{"compound": "MgInZr8Cu2", "space_group": "I4/mmm", "method": "HSE06 hybrid DFT", "calculated band gap Eg [eV]": 0.00}
{"compound": "Mg2CdHgTe4", "space_group": "P3m1", "system": "+2% biaxial strain in the (0001) plane", "method": "r2SCAN meta-GGA", "remark": "without LO-TO splitting", "maximum zone-center phonon frequency (no LO-TO splitting) [cm^-1]": 258}
{"compound": "WPt2Ni", "space_group": "P4/mmm", "method": "r2SCAN meta-GGA", "calculated band gap Eg [eV]": 0.00}
{"compound": "AlB2N3", "space_group": "Cm", "system": "uniaxial strain ε = -2% along [100]", "method": "PBE0", "calculated minimum direct energy gap [eV]": 5.399}